First-principles data

[r2SCAN+rVV10] I4InRb2Tl [P2/m, #10], point defect Br_I (next to 2 In, 3 Rb and 1 Tl), 1 out of 16 (remark: doubtful: it includes the strain energy of another functional's geometry): ΔE_sub = -0.34 eV
[MS-PBEl] MoPdTi2 [P4/mmm, #123], point defect Mn_Mo, 1 out of 8: ΔE_sub = -0.13 eV
[LDA] Mo2Se8TaTi [Pmm2, #25], point defect Sb_Mo (site 2 of 2), 1 out of 8 (remark: doubtful: it includes the strain energy of another functional's geometry): ΔE_sub = 2.94 eV
[HSE06] BGe2Hf6 [P31m, #157], point defect Ta_Hf (14-fold site), 1 out of 18: ΔE_sub = -0.13 eV
[PBEsol] Al2GaP2Sb [I-4m2, #119], point defect Hg_Ga, 1 out of 5: ΔE_sub = 1.21 eV
[PBEsol] Al5Mo [C2/c, #15], point defect Sb_Mo, 1 out of 6: ΔE_sub = 4.05 eV
[PBEsol] Ga2PTi6 [P-62m, #189], point defect Zr_Ti (12-fold site), 1 out of 18: ΔE_sub = 0.52 eV
[MACE-MPA-0 (machine-learned potential)] Mg2PtSn [P4/mmm], Al substituting for Pt, 1 in 8: ΔE_sub = 1.68 eV
[r2SCAN+SOC] IrNb4Pd3Si4 [Pm, #6], point defect Ta_Nb (site 3 of 4), 1 out of 8 (remark: doubtful: it includes the strain energy of another functional's geometry): ΔE_sub = 0.24 eV
[PBEsol] RuCu3Al4 [P4/mmm], Ga substituting for Al, 1 in 16: ΔE_sub = 0.50 eV
[MACE-MPA-0 (machine-learned potential)] AgBSe2, Al substituting for B in a sheet, 1 in 8: ΔE_sub = -1.48 eV
[PBEsol] Pd8AuZn2 [Immm], Cd substituting for Zn, 1 in 6: ΔE_sub = 0.67 eV